formula; space group; case; functional; remark; ionization potential [eV]
NbPr3O4Cl6; P63/m, hexagonal; (10-10) face, top layer Cl, then Cl, from the bulk band edges; DFT-HSE06; 4f levels left out; 9.30
scandium niobium iridium antimonide (ScNbIr2Sb2); Pmn21, orthorhombic; (010) face, top layer ScSb, then Ir, from the bulk band edges; DFT-HSE06; -; 4.02
spinel Rh2CdO4; -; (100) face, top layer a half layer of Cd, then 2 O, from the bulk band edges; DFT-r2SCAN; -; 4.62
CsSrF3; Pm-3m; (210) surface, ending in SrF2 over CsF, from the bulk band edges; DFT-HSE06; -; 8.06
Sr2CoTaO6; Fm-3m; (110) surface, ending in half a plane of O over Sr2CoTaO2, from the bulk band edges; r²SCAN+U; -; 6.65
ordered Ga0.75Al0.25N; Pm, monoclinic; (011) face, top layer GaAlN2, then Ga2N2, from the bulk band edges; DFT-HSE06; -; 6.43
Cs2RbCoC6N6; P21/c, monoclinic; (10-1) face, top layer N (out of CN2), then CN (out of CN2) and N, from the bulk band edges; DFT-HSE06; -; 8.73
bismuth magnesium oxide (BiMgO3); P21/c, monoclinic; (010) face, top layer O, then 2 O, from the bulk band edges; DFT-r2SCAN; -; 5.90
sodium molybdenum chloride (NaMo6Cl13); P-1, triclinic; (100) face, top layer Na, then Cl, from the bulk band edges; r²SCAN+U+rVV10; -; 6.91
alpha-iodic acid; -; (100) face, top layer O, then H, I and O, from the bulk band edges; r²SCAN+rVV10; -; 6.99
X1-lanthanum oxyorthosilicate; -; (10-1) face, top layer O, then O and La, from the bulk band edges; DFT-HSE06; -; 7.24
gallium ruthenium fluoride (GaRuF6); R-3, rhombohedral; (01-12) face, top layer F, then 2 F, from the bulk band edges; DFT-HSE06; -; 9.31